Calculated properties

## Na₄HgP₂ (R3̄m, rhombohedral), neutral v_{Na} defect (10-fold site), simulation box of 28 atoms
r²SCAN results
remark: doubtful
total spin magnetic moment of the cell: 0.994 μB

## trigonal Cs3Sb2Br9 (P-3m1), Sn substituting for Sb, 1 in 4
GGA-PBE results
remark: doubtful: the moment doesn't fit the electron count, so bands are partly filled on this k-mesh
total spin magnetic moment of the cell: 0.776 μB
largest atomic spin magnetic moment: 0.138 μB

## barium calcium tungstate (Ba₂CaWO₆) (I4/m, tetragonal), K_{Ba} defect, 1 in every 6 substituted
PW91 results
total spin magnetic moment of the cell: 0.968 μB
largest atomic spin magnetic moment: 0.096 μB

## Mg₃Al₂N₄ (C2/c, monoclinic), neutral v_{Mg} defect (6-fold site), simulation box of 36 atoms
GGA-PBEsol results
remark: doubtful: the moment doesn't fit the electron count, so bands are partly filled on this k-mesh
total spin magnetic moment of the cell: 0.701 μB
largest atomic spin magnetic moment: 0.084 μB

## Y₂CdSe₄ (I4₁/amd, tetragonal), As_{Se} defect, 1 in every 16 substituted
GGA-PBE results
remark: doubtful
total spin magnetic moment of the cell: 0.187 μB
largest atomic spin magnetic moment: 0.053 μB

## Mo₂SeTe₃ (P3m1, trigonal), Fe_{Mo} defect (next to 6 Te), -2.25% biaxial strain in the (0001) plane, 1/8 doping
optB88-vdW results
remark: doubtful
total spin magnetic moment of the cell: 2 μB

## SnBi2Sb2Te7 (P-3m1), Si substituting for Sb, 16.7% Si
PBE+D3(BJ) results
remark: doubtful
total spin magnetic moment of the cell: 0.392 μB
largest atomic spin magnetic moment: 0.023 μB

## Y2TeO6 (R-3), neutral Y vacancy, 36-atom cell
GGA-PBEsol results
total spin magnetic moment of the cell: 3 μB
largest atomic spin magnetic moment: 0.474 μB

## diamond cubic Si (Fd-3m), neutral Si vacancy, 32-atom cell
r²SCAN results
total spin magnetic moment of the cell: 2 μB
largest atomic spin magnetic moment: 0.139 μB

## gallium nitride (GaN), neutral v_{N} defect, simulation box of 36 atoms
GGA-PBE results
remark: doubtful
total spin magnetic moment of the cell: 0.420 μB
largest atomic spin magnetic moment: 0.034 μB

## strontium nitride bromide (Sr₂NBr) (R3̄m, rhombohedral), C_{N} defect, 1 in every 7 substituted
GGA-PBE results
total spin magnetic moment of the cell: 1 μB
largest atomic spin magnetic moment: 0.581 μB

## In₂NP (R3m, rhombohedral), neutral v_{In} defect (next to 4 P), simulation box of 32 atoms
PBE+D3(BJ) results
remark: doubtful
total spin magnetic moment of the cell: 0.484 μB
largest atomic spin magnetic moment: 0.068 μB

## normal spinel zinc orthostannate, N_{O} defect, x_N = 6.25%
RPBE+D3 results
total spin magnetic moment of the cell: 1 μB
largest atomic spin magnetic moment: 0.377 μB

## potassium tetrachloropalladate(II) (K₂PdCl₄) (P4/mmm, tetragonal), neutral v_{K} defect, +0.75% biaxial strain in the (001) plane, 28-atom supercell
DFT-LDA results
total spin magnetic moment of the cell: 0.982 μB
largest atomic spin magnetic moment: 0.128 μB

## Y2O3 (R-3c), neutral Y vacancy, 30-atom cell
GGA-PBE results
total spin magnetic moment of the cell: 3 μB
largest atomic spin magnetic moment: 0.458 μB

## zinc-blende AlP (F-43m), Hg substituting for Al, 1 in 27
DFT-LDA results
remark: doubtful
total spin magnetic moment of the cell: 0.003 μB
largest atomic spin magnetic moment: 0.000 μB

## IGZO (InGaZnO₄) (R3m, rhombohedral), Pb_{Ga} defect, 1 in every 4 substituted
GGA-PBEsol results
remark: doubtful
total spin magnetic moment of the cell: 0.115 μB
largest atomic spin magnetic moment: 0.025 μB

## Ba₂ZrTiO₆ (Pmm2, orthorhombic), In_{Ti} defect, 1 in every 4 substituted
PBE+U results
remark: doubtful: the moment doesn't fit the electron count, so bands are partly filled on this k-mesh
total spin magnetic moment of the cell: 0.862 μB
largest atomic spin magnetic moment: 0.083 μB

## WMoS₃Se (P3m1, trigonal), neutral S_{Mo} defect, simulation box of 24 atoms
DFT-LDA results
total spin magnetic moment of the cell: 0.001 μB
largest atomic spin magnetic moment: 0.000 μB

## TiSi₃O₈ (Immm, orthorhombic), P_{O} defect (site 2 of 3), 1 in every 24 substituted
PW91 results
total spin magnetic moment of the cell: 1 μB
largest atomic spin magnetic moment: 0.685 μB

## SnSiO₄ (P2, monoclinic), N_{O} defect (site 2 of 6), x_N = 4.17%
GGA-PBE results
total spin magnetic moment of the cell: 1 μB

## Ag₂CdO₄ (I4₁/amd, tetragonal), neutral Hᵢ defect, simulation box of 28 atoms
GGA-PBE results
remark: doubtful: the moment doesn't fit the electron count, so bands are partly filled on this k-mesh
total spin magnetic moment of the cell: 0.555 μB
largest atomic spin magnetic moment: 0.074 μB

## W₂SSe₃ (P3m1, trigonal), neutral v_{W} defect (next to 3 S and 3 Se), simulation box of 24 atoms
DFT-LDA results
remark: doubtful
total spin magnetic moment of the cell: 0.358 μB
largest atomic spin magnetic moment: 0.036 μB

## ScAlN₂ (Pmmm, orthorhombic), neutral v_{Sc} defect, in-plane biaxial strain of +1.6%, (100) orientation (pseudocubic {110}), 64-atom simulation cell
GGA-PBEsol results
remark: doubtful
total spin magnetic moment of the cell: 0.477 μB
largest atomic spin magnetic moment: 0.122 μB